Re incorporated on the In sublattice ($\mathrm{Re_{In}}$) (site 1 of 2) in epsilon-indium monoselenide (25% Re) was studied in vdW-DF-cx (remark: doubtful), where its total spin magnetic moment of the cell equals 0.246 μ_B and its maximum atom-resolved spin moment equals 0.218 μ_B.

Neutral antisite Na on the Mn sublattice ($\mathrm{Na_{Mn}}$) in Na$_2$MnSnSe$_4$ in P$\bar{4}$, #81 (32-atom cell) was studied in rMS-RPBEl, where its total spin magnetic moment of the cell equals 4 μ_B and its maximum atom-resolved spin moment equals 4.345 μ_B.

Fe substituting for Mo (site 2 of 3) in WMo3S2Se6 in Pmm2 (1 in 6) was studied in DFT (LDA), where its total spin magnetic moment of the cell equals 2 μ_B and its maximum atom-resolved spin moment equals 1.770 μ_B.

Within r²SCAN+rVV10, Sb substituting for Mn in quadruple perovskite CaCu3Mn4O12 in Im-3 (1 in 8) (remark: doubtful: the run may have ended in a false, metastable or unconverged electronic or spin state) is found to have a total spin magnetic moment of the cell of 27.95 μ_B.

Gallium at the aluminum position (Ga_Al) in orthorhombic Al₂MnWO₈ (aluminum manganese tungsten oxide) in No. 65 (1 of 4 replaced) was studied in DFT-r2SCAN, where its total spin magnetic moment of the cell equals 6 μ_B and its maximum atom-resolved spin moment equals 2.604 μ_B.

Within DFT-PBEsol, Ta substituting for Lu in scheelite-type LuVO4 in I41/a (1 in 4) is found to have a total spin magnetic moment of the cell of 1.997 μ_B and a maximum atom-resolved spin moment of 0.606 μ_B.

Sn incorporated on the Al sublattice ($\mathrm{Sn_{Al}}$) in Cs$_2$LiAlCl$_6$ in P$\bar{3}$m1, #164 (16.7% Sn) was studied in DFT-r2SCAN, where its total spin magnetic moment of the cell equals 1 μ_B and its maximum atom-resolved spin moment equals 0.306 μ_B.

A neutral vacant C site ($\mathrm{Va_{C}}$) in AgNCO in R$\bar{3}$, #148 (24-atom cell) was studied in DFT-PBEsol, where its total spin magnetic moment of the cell equals 2 μ_B and its maximum atom-resolved spin moment equals 0.471 μ_B.

Fe incorporated on the Zn sublattice ($\mathrm{Fe_{Zn}}$) in ilmenite-type zinc metasilicate (1 in 8) was studied in PBEsol+SOC, where its total spin magnetic moment of the cell equals 3.998 μ_B, its maximum atom-resolved spin moment equals 3.535 μ_B and its largest orbital moment magnitude on any atom equals 0.534 μ_B.

The neutral F interstitial ($\mathrm{F_{i}}$) in CdCoC$_2$O$_6$ in R$\bar{3}$, #148 (40-atom cell) was studied in DFT-PBEsol, where its total spin magnetic moment of the cell equals 9 μ_B and its maximum atom-resolved spin moment equals 2.567 μ_B.

Co substituting for Mg in MgO in Fm-3m (1 in 27) was studied in DFT-PBEsol, where its total spin magnetic moment of the cell equals 3 μ_B and its maximum atom-resolved spin moment equals 2.509 μ_B.

Na substituting for V in Sr3V2O8 in R-3m (1 in 4) was studied in r²SCAN+rVV10, where its total spin magnetic moment of the cell equals 4 μ_B and its maximum atom-resolved spin moment equals 0.962 μ_B.

Within DFT-HSE06, Sb incorporated on the Zn sublattice ($\mathrm{Sb_{Zn}}$) in hexagonal zinc sulphide (25% Sb) (remark: doubtful) is found to have a total spin magnetic moment of the cell of 0.125 μ_B and a maximum atom-resolved spin moment of 0.035 μ_B.

Cu substituting for Ga in α-Ga2O3 in R-3c (1 in 16) was studied in DFT-r2SCAN, where its total spin magnetic moment of the cell equals 2 μ_B and its maximum atom-resolved spin moment equals 1.026 μ_B.

Within TASK, As incorporated on the S sublattice ($\mathrm{As_{S}}$) (site 1 of 2) in cadmium sulphide in Pmmn, #59 (1 in 12) (remark: doubtful: the moment doesn't fit the electron count, so bands are partly filled on this k-mesh) is found to have a total spin magnetic moment of the cell of 0.781 μ_B and a maximum atom-resolved spin moment of 0.212 μ_B.

Te incorporated on the Br sublattice ($\mathrm{Te_{Br}}$) (3-fold site) in Li$_2$CaBr$_4$ in C2/m, #12 (1 in 20) was studied in DFT-r2SCAN, where its total spin magnetic moment of the cell equals 1 μ_B and its maximum atom-resolved spin moment equals 0.499 μ_B.